r²SCAN+U+rVV10 predicts that CsMn4Cl9 (I41/a) has a r.m.s. amplitude of thermal vibration of Cs along the c-axis at T = 298 K of 0.171 Å, an rms displacement of Cs perpendicular to c at 298 K of 0.170 Å, a r.m.s. amplitude of thermal vibration of Mn along the c-axis at T = 298 K of 0.130 Å, an rms displacement of Mn perpendicular to c at 298 K of 0.133 Å, a r.m.s. amplitude of thermal vibration of Cl along the c-axis at T = 298 K of 0.132 Å and an rms displacement of Cl perpendicular to c at 298 K of 0.135 Å.
r2SCAN meta-GGA gives Y6IrO12 (R-3) a r.m.s. amplitude of thermal vibration of Y along the c-axis at T = 298 K of 0.065 Å, an rms displacement of Y perpendicular to c at 298 K of 0.067 Å, a r.m.s. amplitude of thermal vibration of Ir along the c-axis at T = 298 K of 0.052 Å, an rms displacement of Ir perpendicular to c at 298 K of 0.053 Å, a r.m.s. amplitude of thermal vibration of O along the c-axis at T = 298 K of 0.076 Å and an rms displacement of O perpendicular to c at 298 K of 0.080 Å.
r2SCAN meta-GGA gives Ca3TeO6 (R-3) a r.m.s. amplitude of thermal vibration of Ca along the c-axis at T = 298 K of 0.079 Å, an rms displacement of Ca perpendicular to c at 298 K of 0.073 Å, a r.m.s. amplitude of thermal vibration of Te along the c-axis at T = 298 K of 0.061 Å, an rms displacement of Te perpendicular to c at 298 K of 0.057 Å, a r.m.s. amplitude of thermal vibration of O along the c-axis at T = 298 K of 0.085 Å and an rms displacement of O perpendicular to c at 298 K of 0.081 Å.
r2SCAN meta-GGA predicts that LaNi2In (Pmma) has a u_rms(La) along a at 298 K of 0.093 Å, a La rms displacement from equilibrium along b, ⟨u_b²⟩^(1/2), at 298 K of 0.097 Å, a r.m.s. amplitude of thermal vibration of La along the c-axis at T = 298 K of 0.107 Å, a u_rms(Ni) along a at 298 K of 0.113 Å, a Ni rms displacement from equilibrium along b, ⟨u_b²⟩^(1/2), at 298 K of 0.083 Å and a r.m.s. amplitude of thermal vibration of Ni along the c-axis at T = 298 K of 0.109 Å.
r2SCAN meta-GGA predicts that Hf2ON2 (I4/mmm) has a r.m.s. amplitude of thermal vibration of Hf along the c-axis at T = 298 K of 0.067 Å, an rms displacement of Hf perpendicular to c at 298 K of 0.062 Å, a r.m.s. amplitude of thermal vibration of O along the c-axis at T = 298 K of 0.073 Å, an rms displacement of O perpendicular to c at 298 K of 0.137 Å, a r.m.s. amplitude of thermal vibration of N along the c-axis at T = 298 K of 0.096 Å and an rms displacement of N perpendicular to c at 298 K of 0.066 Å.
r2SCAN meta-GGA gives La3CrWO6S3 (P63/m) a r.m.s. amplitude of thermal vibration of O along the c-axis at T = 298 K of 0.082 Å, an rms displacement of O perpendicular to c at 298 K of 0.084 Å, a r.m.s. amplitude of thermal vibration of S along the c-axis at T = 298 K of 0.076 Å and an rms displacement of S perpendicular to c at 298 K of 0.079 Å.
r2SCAN meta-GGA gives Ba2CuO4 (I4/mmm) a r.m.s. amplitude of thermal vibration of Ba along the c-axis at T = 298 K of 0.073 Å, an rms displacement of Ba perpendicular to c at 298 K of 0.085 Å, a r.m.s. amplitude of thermal vibration of Cu along the c-axis at T = 298 K of 0.067 Å, an rms displacement of Cu perpendicular to c at 298 K of 0.075 Å, a r.m.s. amplitude of thermal vibration of O along the c-axis at T = 298 K of 0.090 Å and an rms displacement of O perpendicular to c at 298 K of 0.105 Å.
r2SCAN meta-GGA gives BaCu(PO4)F (P212121) a u_rms(Ba) along a at 298 K of 0.103 Å, a Ba rms displacement from equilibrium along b, ⟨u_b²⟩^(1/2), at 298 K of 0.093 Å, a r.m.s. amplitude of thermal vibration of Ba along the c-axis at T = 298 K of 0.087 Å, a u_rms(Cu) along a at 298 K of 0.090 Å, a Cu rms displacement from equilibrium along b, ⟨u_b²⟩^(1/2), at 298 K of 0.078 Å and a r.m.s. amplitude of thermal vibration of Cu along the c-axis at T = 298 K of 0.083 Å.
r2SCAN meta-GGA predicts that Gd2CBr (P63/mmc) has a r.m.s. amplitude of thermal vibration of Gd along the c-axis at T = 298 K of 0.072 Å, an rms displacement of Gd perpendicular to c at 298 K of 0.076 Å, a r.m.s. amplitude of thermal vibration of C along the c-axis at T = 298 K of 0.095 Å, an rms displacement of C perpendicular to c at 298 K of 0.085 Å, a r.m.s. amplitude of thermal vibration of Br along the c-axis at T = 298 K of 0.093 Å and an rms displacement of Br perpendicular to c at 298 K of 0.096 Å.
r²SCAN+rVV10 predicts that Ba2ZnSb2 (Cmc21) has a u_rms(Ba) along a at 298 K of 0.109 Å, a Ba rms displacement from equilibrium along b, ⟨u_b²⟩^(1/2), at 298 K of 0.120 Å, a r.m.s. amplitude of thermal vibration of Ba along the c-axis at T = 298 K of 0.129 Å, a u_rms(Zn) along a at 298 K of 0.111 Å, a Zn rms displacement from equilibrium along b, ⟨u_b²⟩^(1/2), at 298 K of 0.138 Å and a r.m.s. amplitude of thermal vibration of Zn along the c-axis at T = 298 K of 0.161 Å.
r²SCAN+rVV10 predicts that huangite (CaAl6(SO4)4(OH)12) has a r.m.s. amplitude of thermal vibration of Ca along the c-axis at T = 298 K of 0.085 Å, an rms displacement of Ca perpendicular to c at 298 K of 0.131 Å, a r.m.s. amplitude of thermal vibration of Al along the c-axis at T = 298 K of 0.081 Å, an rms displacement of Al perpendicular to c at 298 K of 0.064 Å, a r.m.s. amplitude of thermal vibration of H along the c-axis at T = 298 K of 0.170 Å and an rms displacement of H perpendicular to c at 298 K of 0.142 Å.
r2SCAN meta-GGA gives YAl7N8 (Cm) a u_rms(N) along a at 298 K of 0.065 Å, a N rms displacement from equilibrium along b, ⟨u_b²⟩^(1/2), at 298 K of 0.063 Å and a r.m.s. amplitude of thermal vibration of N along the c-axis at T = 298 K of 0.064 Å.
r2SCAN meta-GGA gives K2NiP2 (Cmcm) a u_rms(K) along a at 298 K of 0.149 Å, a K rms displacement from equilibrium along b, ⟨u_b²⟩^(1/2), at 298 K of 0.156 Å, a r.m.s. amplitude of thermal vibration of K along the c-axis at T = 298 K of 0.145 Å, a u_rms(Ni) along a at 298 K of 0.138 Å, a Ni rms displacement from equilibrium along b, ⟨u_b²⟩^(1/2), at 298 K of 0.112 Å and a r.m.s. amplitude of thermal vibration of Ni along the c-axis at T = 298 K of 0.101 Å.
r2SCAN meta-GGA gives La2MnZrS6 (P21/c) a u_rms(Zr) along a at 298 K of 0.092 Å, a Zr rms displacement from equilibrium along b, ⟨u_b²⟩^(1/2), at 298 K of 0.089 Å, a r.m.s. amplitude of thermal vibration of Zr along the c-axis at T = 298 K of 0.090 Å, a u_rms(S) along a at 298 K of 0.102 Å, a S rms displacement from equilibrium along b, ⟨u_b²⟩^(1/2), at 298 K of 0.095 Å and a r.m.s. amplitude of thermal vibration of S along the c-axis at T = 298 K of 0.098 Å.
r2SCAN meta-GGA predicts that KNaEuNbO5 (P4/nmm) has a r.m.s. amplitude of thermal vibration of K along the c-axis at T = 298 K of 0.220 Å, an rms displacement of K perpendicular to c at 298 K of 0.123 Å, a r.m.s. amplitude of thermal vibration of Na along the c-axis at T = 298 K of 0.094 Å, an rms displacement of Na perpendicular to c at 298 K of 0.092 Å, a r.m.s. amplitude of thermal vibration of Eu along the c-axis at T = 298 K of 0.085 Å and an rms displacement of Eu perpendicular to c at 298 K of 0.069 Å.
r²SCAN+U predicts that VSiO(PO4)2 (P4/ncc) has a r.m.s. amplitude of thermal vibration of V along the c-axis at T = 298 K of 0.086 Å, an rms displacement of V perpendicular to c at 298 K of 0.064 Å, a r.m.s. amplitude of thermal vibration of Si along the c-axis at T = 298 K of 0.067 Å, an rms displacement of Si perpendicular to c at 298 K of 0.079 Å, a r.m.s. amplitude of thermal vibration of P along the c-axis at T = 298 K of 0.081 Å and an rms displacement of P perpendicular to c at 298 K of 0.069 Å.
r2SCAN meta-GGA predicts that BaTa2O6 (Pbam) has a u_rms(O) along a at 298 K of 0.086 Å, an O rms displacement from equilibrium along b, ⟨u_b²⟩^(1/2), at 298 K of 0.093 Å and a r.m.s. amplitude of thermal vibration of O along the c-axis at T = 298 K of 0.088 Å.
r²SCAN+U predicts that kanonaite (MnAlSiO5) has a u_rms(Si) along a at 298 K of 0.060 Å, a Si rms displacement from equilibrium along b, ⟨u_b²⟩^(1/2), at 298 K of 0.056 Å, a r.m.s. amplitude of thermal vibration of Si along the c-axis at T = 298 K of 0.058 Å, a u_rms(O) along a at 298 K of 0.078 Å, an O rms displacement from equilibrium along b, ⟨u_b²⟩^(1/2), at 298 K of 0.072 Å and a r.m.s. amplitude of thermal vibration of O along the c-axis at T = 298 K of 0.073 Å.
r²SCAN+rVV10 gives α-BiBr (C2/m) a u_rms(Bi) along a at 298 K of 0.152 Å, a Bi rms displacement from equilibrium along b, ⟨u_b²⟩^(1/2), at 298 K of 0.122 Å, a r.m.s. amplitude of thermal vibration of Bi along the c-axis at T = 298 K of 0.140 Å, a u_rms(Br) along a at 298 K of 0.141 Å, a Br rms displacement from equilibrium along b, ⟨u_b²⟩^(1/2), at 298 K of 0.130 Å and a r.m.s. amplitude of thermal vibration of Br along the c-axis at T = 298 K of 0.187 Å.
r2SCAN meta-GGA gives CuGaSiSe4 (I-4) a r.m.s. amplitude of thermal vibration of Se along the c-axis at T = 298 K of 0.103 Å and an rms displacement of Se perpendicular to c at 298 K of 0.098 Å.
r2SCAN meta-GGA predicts that HoNbO4 (C2/c) has a u_rms(O) along a at 298 K of 0.083 Å, an O rms displacement from equilibrium along b, ⟨u_b²⟩^(1/2), at 298 K of 0.080 Å and a r.m.s. amplitude of thermal vibration of O along the c-axis at T = 298 K of 0.083 Å.
r2SCAN meta-GGA predicts that YPt2B2C (I4/mmm) has a r.m.s. amplitude of thermal vibration of C along the c-axis at T = 298 K of 0.073 Å and an rms displacement of C perpendicular to c at 298 K of 0.091 Å.
r²SCAN+U predicts that Fe2MoO4 (C2/m) has a u_rms(Fe) along a at 298 K of 0.071 Å, a Fe rms displacement from equilibrium along b, ⟨u_b²⟩^(1/2), at 298 K of 0.068 Å, a r.m.s. amplitude of thermal vibration of Fe along the c-axis at T = 298 K of 0.071 Å, a u_rms(Mo) along a at 298 K of 0.064 Å, a Mo rms displacement from equilibrium along b, ⟨u_b²⟩^(1/2), at 298 K of 0.060 Å and a r.m.s. amplitude of thermal vibration of Mo along the c-axis at T = 298 K of 0.065 Å.
r²SCAN+U gives KFeCl3 (Pnma) a u_rms(K) along a at 298 K of 0.166 Å, a K rms displacement from equilibrium along b, ⟨u_b²⟩^(1/2), at 298 K of 0.138 Å, a r.m.s. amplitude of thermal vibration of K along the c-axis at T = 298 K of 0.151 Å, a u_rms(Fe) along a at 298 K of 0.126 Å, a Fe rms displacement from equilibrium along b, ⟨u_b²⟩^(1/2), at 298 K of 0.113 Å and a r.m.s. amplitude of thermal vibration of Fe along the c-axis at T = 298 K of 0.122 Å.
r2SCAN meta-GGA predicts that Cu3VTe2Se2 (Cmm2) has a u_rms(Cu) along a at 298 K of 0.116 Å, a Cu rms displacement from equilibrium along b, ⟨u_b²⟩^(1/2), at 298 K of 0.119 Å, a r.m.s. amplitude of thermal vibration of Cu along the c-axis at T = 298 K of 0.118 Å, a u_rms(V) along a at 298 K of 0.085 Å, a V rms displacement from equilibrium along b, ⟨u_b²⟩^(1/2), at 298 K of 0.088 Å and a r.m.s. amplitude of thermal vibration of V along the c-axis at T = 298 K of 0.088 Å.
r2SCAN meta-GGA gives Ca(OH)2 (P21/c) a u_rms(H) along a at 298 K of 0.154 Å, a H rms displacement from equilibrium along b, ⟨u_b²⟩^(1/2), at 298 K of 0.159 Å and a r.m.s. amplitude of thermal vibration of H along the c-axis at T = 298 K of 0.180 Å.
r²SCAN+U gives Bi2FePd3O8 (P-1) a u_rms(Bi) along a at 298 K of 0.080 Å, a Bi rms displacement from equilibrium along b, ⟨u_b²⟩^(1/2), at 298 K of 0.080 Å, a r.m.s. amplitude of thermal vibration of Bi along the c-axis at T = 298 K of 0.080 Å, a u_rms(Fe) along a at 298 K of 0.070 Å, a Fe rms displacement from equilibrium along b, ⟨u_b²⟩^(1/2), at 298 K of 0.074 Å and a r.m.s. amplitude of thermal vibration of Fe along the c-axis at T = 298 K of 0.079 Å.
r²SCAN+rVV10 predicts that Mg2TeSe (P3m1) has a r.m.s. amplitude of thermal vibration of Mg along the c-axis at T = 298 K of 0.136 Å, an rms displacement of Mg perpendicular to c at 298 K of 0.133 Å, a r.m.s. amplitude of thermal vibration of Te along the c-axis at T = 298 K of 0.126 Å, an rms displacement of Te perpendicular to c at 298 K of 0.128 Å, a r.m.s. amplitude of thermal vibration of Se along the c-axis at T = 298 K of 0.121 Å and an rms displacement of Se perpendicular to c at 298 K of 0.118 Å.
r²SCAN+U predicts that wolframite-type MnWO4 has a u_rms(O) along a at 298 K of 0.082 Å, an O rms displacement from equilibrium along b, ⟨u_b²⟩^(1/2), at 298 K of 0.086 Å and a r.m.s. amplitude of thermal vibration of O along the c-axis at T = 298 K of 0.084 Å.
r2SCAN meta-GGA gives SrPtTeO6 (P312) a r.m.s. amplitude of thermal vibration of O along the c-axis at T = 298 K of 0.096 Å and an rms displacement of O perpendicular to c at 298 K of 0.083 Å.
r2SCAN meta-GGA gives Sr2Sn(OH)8 (P21/c) a u_rms(Sr) along a at 298 K of 0.094 Å, a Sr rms displacement from equilibrium along b, ⟨u_b²⟩^(1/2), at 298 K of 0.095 Å, a r.m.s. amplitude of thermal vibration of Sr along the c-axis at T = 298 K of 0.088 Å, a u_rms(Sn) along a at 298 K of 0.080 Å, a Sn rms displacement from equilibrium along b, ⟨u_b²⟩^(1/2), at 298 K of 0.079 Å and a r.m.s. amplitude of thermal vibration of Sn along the c-axis at T = 298 K of 0.076 Å.
r2SCAN meta-GGA gives Ti3W(PO4)6 (R3) a r.m.s. amplitude of thermal vibration of O along the c-axis at T = 298 K of 0.118 Å and an rms displacement of O perpendicular to c at 298 K of 0.113 Å.